amorphous SiO2 slab carrying 4.1 F atoms per nm² of surface, etch step (*O)3SiF + CF4(g) → (*O)2SiF2 + *OCF3 (CF4 breaking the Si-O back bond), cleavage of the 1.64 Å bond of the Si initially coordinated by F at 1.56 Å and O at 1.61, 1.62 and 1.64 Å, cell area 1.45 nm² / r2SCAN+rVV10 (remark: one patch of a glass that a learned potential made; one site of one small amorphous model; the surface is metastable, as it has a lower form) / interatomic distance between the newly bonded Si and F atoms in the product 1.57 angstrom / interatomic distance between the newly bonded O and C atoms in the product 1.34 angstrom
Si (space group Fd-3m), Sb on Si's site at the Frank partial of vacancy type, Burgers vector 1/3⟨111⟩, line along ⟨110⟩, fault plane (111), core structure: 5/7 ring, with every atom fourfold, one defect per 15.4 Å of line / DFT-r2SCAN / nearest-neighbor distance of Sb in bulk, q = +1 2.56 angstrom / Löwdin charge of Sb in the bulk, charge state +1 0.34 e
tantalum diboride (space group P6/mmm, No. 191), bound C–vacancy pair, with the vacancy on the B site, / DFT-r2SCAN (remark: not checked against measurements; the real crystal is probably full of vacancies, unlike this ideal one) / log10 of the vacancy concentration per host atom required to trap 50% of the C at 100 °C -30.7 / log10 of the vacancy concentration per host atom required to trap 50% of the C at 400 °C -17.1 / log10 of the vacancy concentration per host atom required to trap 50% of the C at 800 °C -10.8
MgZn3Se4 (space group P-43m, No. 215), P at an interstitial site, ordered alloy, chemical potentials referenced to the elemental phases / DFT-HSE06 (remark: a lower state may be missing; the guest may have taken a host atom's site; not checked against measurements) / formation energy E_f of the defect with charge +3 for a Fermi level at the top of the valence band 1.05 eV
adsorbate-free Mo(110), C atom (bonded to O and 2 C, and to Mo of the surface; C-O 1.40 Å, C-C 1.46 to 1.51 Å, C-surface Mo 2.22 Å; one of 2 alike) of intact adsorbed Ru(acac)3, surface coverage 0.65 nm⁻² / r2SCAN ΔSCF on r2SCAN+rVV10 geometries (remark: not checked against measurements; partly dissociated, with a bond stretched by over 18%; at best metastable, as a reacted form is lower) / XPS chemical shift of C 1s vs. C bonded to 4 H in CH4(g) (adsorbate-free surface work function added) -1.00 eV / C 1s binding-energy shift excluding final-state relaxation, with the pre-adsorption surface work function added (reference: C bonded to 4 H in gas-phase CH4) 3.27 eV / final-state (FS) term of the C 1s CLS (ref. C bound to 4 H in CH4 gas, adsorbate-free surface WF added) -4.27 eV
gaseous WBr6, name: tungsten hexabromide / G0W0@ωB97X-D3(BJ)//ωB97X-D3(BJ) (remark: not checked against measurements) / negative of the energy of occupied level 7 relative to vacuum, counted from the highest, degenerate levels grouped 14.5 eV / negative of the energy of occupied level 8 relative to vacuum, counted from the highest, degenerate levels grouped 24.1 eV / negative of the energy of occupied level 9 relative to vacuum, counted from the highest, degenerate levels grouped 24.9 eV
reaction H2* → 2 H* on Si-terminated PtSi(011) (axes b < a < c) precovered with 5.1 H per nm², in-plane cell area 1.58 nm² / RPBE//rev-vdW-DF2 (remark: not checked against measurements) / reaction energy with each species adsorbed separately 0.39 eV
cyclo[CH(SiH2)CHCHCHCH] adsorbed on Si-terminated HfSi(210) (axes b < c < a) / RPBE//rev-vdW-DF2 (remark: the same calculation in rev-vdW-DF2 missed its lab check) / formation energy relative to SiH4(g), CH4(g) and H2(g) 6.61 eV
electron-induced dipolar dissociation of gaseous TiCl4(NH3) into Cl⁻ and TiCl3(NH3)⁺ / CCSD(T)//ωB97X-D3(BJ) (remark: not checked against measurements; some of this molecule's thresholds have a large triples correction) / thermodynamic threshold energy at 0 K 7.05 eV
MgZnO2 (Pmc21) with Si on 3.12% of the Mg sites (6.6×10²⁰ cm⁻³), ordered alloy, periodic array of neutral dopants, at the undoped r2SCAN lattice, no spin-orbit coupling / LAK on r2SCAN geometries (remark: not checked against measurements) / rms electron–impurity matrix element times supercell volume at momentum transfer 0.56 Å⁻¹, 0.78 eV from the band edge 110 eV Å³
polar orthorhombic ZrO2 (space group Pca2_1) with 3.12% of the cations replaced by La and 1.56% of the anions replaced by Cl, stress-free, one Zr31LaO63Cl SQS, homogeneous ferroelectric reversal along the tetragonal-mediated path / r2SCAN+rVV10 (remark: this method missed its lab check; real films switch at far lower fields) / intrinsic coercive field for forward switching, from the steepest slope of the energy path 11.6 MV/cm / backward intrinsic coercive field (maximum-slope estimate from the switching path) 10.8 MV/cm
MgCp2 adsorbed on W(110), with half a layer of O in threefold hollows (2×1), associative (non-dissociative) adsorption at 0.88 nm⁻² / r2SCAN+rVV10 (remark: partly dissociated, with a bond stretched by over 18%) / adsorbate net charge from Bader analysis 0.41 e / adsorbate-induced work function change -0.72 eV